Calculated properties

r2SCAN+rVV10 with HSE06 band edges run on SrAl2Se4 (space group Cccm), Li atom occupying a Sr lattice site (remark: further charges may be stable) finished: N_unpaired (q = 0) = 1, N_unpaired (q = -1) = 0.00
r2SCAN with HSE06 band edges run on ZnInGaO4 (space group R3m), Ti atom occupying a Ga lattice site, growth conditions most conducive to defect formation (remark: further charges may be stable) finished: defect formation energy E^f for a mid-gap Fermi level = -1.07 eV
r2SCAN run on ordered Hf0.25Zr0.75Ru (11-20) (space group R-3m), HfZr3Ru4 termination above HfZr3Ru4 finished: surface energy per unit area = 2.35 J/m^2
r2SCAN with HSE06 band edges run on chalcopyrite MgSiP2 (space group I-42d), Si vacancy finished: N_unpaired (q = +2) = 0.00, N_unpaired (q = +1) = 1, N_unpaired (q = 0) = 0.00
r2SCAN+U run on CaFe2Sb2(PO4)6 (space group R-3), (10-14) surface, ending in half a plane of O over 2 O and FeSb finished: m_loc of the uppermost Fe sites = 3.84 μ_B
r2SCAN+rVV10 run on V2Te9 (010) (space group C2/c), 3 Te termination above 2 Te finished: surface energy per unit area = 0.17 J/m^2
r2SCAN+rVV10 with HSE06 band edges run on ordered Mg0.5Zn0.5Se (space group Pna21), vacancy on the Se sublattice, Wyckoff 4a (0.09, 0.13, 0.38), at the chemical potential limit that most favors the defect finished: defect formation energy E^f for a mid-gap Fermi level = 2.32 eV
r2SCAN+rVV10 with HSE06 band edges run on ordered ZnTe0.25Se0.75 (space group R3m), vacancy on the Te sublattice finished: (2+/0) charge transition level above the VBM = 0.10 eV, (2+/0) charge transition level below the CBM = 1.42 eV, (0/2-) charge transition level above the VBM = 1.31 eV, (0/2-) charge transition level below the CBM = 0.21 eV